According to HSE06, CdAs2 in I4122 has a computed energy band gap of 0.93 eV. In experiments on it, the band gap is 1.0 eV (298 K).

At the HSE06 with spin-orbit coupling level, LiCaAgC4 in P1 shows a computed energy band gap of 3.96 eV.